At the HSE06 level, a Si vacancy near the interface of SiO2 on Si(001) under 1.5% biaxial tension (7.6 Å into the Si from interface 1, at a site bonded to 4 Si) (remark: one site in one model) shows a net spin moment of the cell at charge +1 of 1 μ_B, a shortest Si···Si separation across the vacancy, charge state +1 of 2.98 Å and a maximum Hirshfeld spin moment on a single atom (Si), charge state +1 of 0.46 μ_B.